orthorhombic molybdenum ditelluride (#31) by r²SCAN+rVV10 => net moment 0.00 μB/atom
orthorhombic Cl1 S1 Sm1 (#59) by vdW-DF-cx (remark: 4f moments left out) => net moment 0.00 μB/atom
tetragonal Co1 Cs1 Fe1 O4 (#82), transition: Curie by r²SCAN linear response => Curie-Weiss temperature by linear response -2228 K, magnon bandwidth by linear response 306 meV
epsilon-iron oxyhydroxide (#31) by hybrid DFT (HSE06) => calculated least direct gap 3.22 eV
orthorhombic Au1 Lu1 (#63) by DFT (r2SCAN) => density 13.90 g/cm³, cohesive energy 4.81 eV/atom, states at Fermi level 0.68 per eV per atom
tetragonal Cr1 Cs3 F5 (#127) by DFT (r2SCAN) (remark: the magnetic order is undecided) => net moment 0.44 μB/atom
TlGd3O6 (C2/m), U: 5, valence: 3 by r²SCAN+U, with Gd³⁺ and U = 5 eV => position of the highest filled 4f level by r2SCAN+U -4.8 eV, position of the lowest empty 4f level by r2SCAN+U 6.9 eV
rhombohedral Gd2 P4 Y3 (#166) by r²SCAN+rVV10 => energy of formation -1.63 eV/atom
Ba2GdNbO6 (I4/m) by DFT-PBE => energy of formation -3.06 eV/atom
tetragonal P2 Ta1 Tc4 (#136) by DFT (r2SCAN) => energy of formation -0.39 eV/atom
TlAsO3 (R-3) by DFT (r2SCAN) => net moment 0.00 μB/atom
BaSn3S4 (R3m) by hybrid DFT (HSE06) => calculated band gap 0.62 eV